{"formula": "AlBiO₄", "sg": "Cmmm", "case": "neutral Al-site vacancy, 24-atom simulation cell", "xc": "PBEsol+D3(BJ)", "calculated gap between filled and empty levels [eV]": 0.000}
{"formula": "Al₆C₃N₂", "sg": "R-3m", "xc": "N12", "calculated gap between filled and empty levels [eV]": 0.000}
{"formula": "RbAg3Se2", "sg": "P-3m1", "case": "Cl substituting for Se, 1 in 12", "xc": "DD-r2SCANH", "calculated gap between filled and empty levels [eV]": 1.566, "net spin moment of the cell [μB]": 1, "largest spin moment on one atom [μB]": 0.150}
{"formula": "rock-salt SnSe", "sg": "Fm-3m", "xc": "vdW-DF2", "remark": "doubtful: the k-points may have missed a band edge, or a crossing of bands", "calculated gap between filled and empty levels [eV]": 0.049}